First-principles data

hydroxylated monoclinic HfO2(001), with 7.6 bridging OH per nm², then modified (OH replaced by Cl: 1.9 per nm²), recoil ejection of HfCl from the surface, whole HfCl group kicked along the outward surface normal, 5 Hf–O bonds to the surface, group's Hf atom 2.25 Å below the topmost atom, 1.06 nm² cell, 0 K by HSE06 on r2SCAN geometries (remark: not checked against measurements) -> unrelaxed removal energy of neutral HfCl (all atoms fixed) 20.47 eV